Ag at the Cu Σ11 (332) symmetric tilt GB with [1-10] tilt axis (fcc), substituting on the most open Cu site, one solute atom per 1.20 nm² by DFT (r2SCAN) (remark: this method missed its lab check) => dopant or impurity segregation energy, bulk Cu substitutional site as zero (negative if trapped) -0.47 eV